Compound, Symmetry, Case, Functional, Mean surface energy γ [J/m²], Average isotropic surface stress (positive = tensile) [N/m]
Ti6In2N, I4/mmm, "(001) surface, ending in Ti4N over Ti and, on the other side, ending in Ti over 2 In", r2SCAN, 1.82, 2.7